crystal & symmetry & system & theory & remark & result \\
\hline
YInN2 & Pmmm & - & PBEsol & - & electron effective mass 0.16 electron masses \\
intermetallic TiNb$_2$Ga$_2$ & P4/mbm & zirconium at the titanium position ($\mathrm{Zr_{Ti}}$), on 1 of 6 sublattice sites & PBEsol & - & substitution energy -0.10 eV \\
Cs$_2$CdGeS$_3$O & P1 & - & r2SCAN & doubtful: the cell and its end members may not have kept one structure & energy of mixing from Cs2CdGeO4 and Cs2CdGeS4 in the I-4 structure 8.119 meV/atom \\
intermetallic Zr$_6$PdIn & Pm-3 & cadmium at the indium position ($\mathrm{Cd_{In}}$), on 1 of 4 sublattice sites & HSE06 & - & substitution energy 0.81 eV \\
intermetallic ScCuAgAl$_3$ & P6$_3$/mmc & - & r2SCAN & - & computed band gap 0.00 eV \\
SrRhO$_4$ (strontium rhodium oxide) & C2/c & - & PBEsol & - & computed band gap 0.00 eV \\
Cd2SnO4 & C2/m & (100) surface, 10.0 Å film & HISS+SOC & doubtful: it includes the strain energy of another functional's geometry & surface energy 0.64 J/m² \\
La$_2$ZnPtO$_6$ (lanthanum zinc platinum oxide) & P2$_1$/c & (010)-oriented surface, 11.4 Å thin film & r2SCAN & - & computed band gap 0.84 eV \\
Cs2PdAuO4 & Amm2 & neutral Pd vacancy, 32-atom cell & r2SCAN & - & mean outward shift of the defect site's first shell of neighbours 0.238 Å; largest shift of a host atom 0.311 Å \\
Ti$_2$N (titanium nitride) & P-31m & (10-11)-oriented surface, 12.9 Å thin film & vdW-DF2 & - & density of states within about 0.2 eV of the Fermi level 0.958 states/eV per atom \\
4H-PbI$_2$ & - & bismuth at the lead position ($\mathrm{Bi_{Pb}}$), dopant: Bi, 12.5% & rev-vdW-DF2 & doubtful: the moment doesn't fit the electron count, so bands are partly filled on this k-mesh & net spin moment of the cell 0.557 μB; largest spin moment on one atom 0.168 μB \\
KCuSe (potassium copper selenide) & P6$_3$/mmc & neutral antisite copper on the selenium sublattice ($\mathrm{Cu_{Se}}$), 24-atom simulation cell & r2SCAN & doubtful: the moment doesn't fit the electron count, so bands are partly filled on this k-mesh & net spin moment of the cell 0.556 μB; largest spin moment on one atom 0.056 μB \\
Cs$_2$AuMnBr$_6$ (cesium gold manganese bromide) & I4/mmm & - & HSE06 & - & formation energy -1.27 eV per atom \\
PdCuSn & I4/mmm & (001) surface, 6.8 Å film & PBEsol & - & work function 4.54 eV \\
ZnGeSbAs & I2$_1$2$_1$2$_1$ & - & vdW-DF3-opt2 & - & computed band gap 0.00 eV \\
intermetallic VNi$_2$Zn & P4/mmm & neutral oxygen interstitial ($\mathrm{O_{i}}$), 32-site supercell, all Δμ = 0 relative to the elemental phases & PBEsol & - & formation energy -0.16 eV \\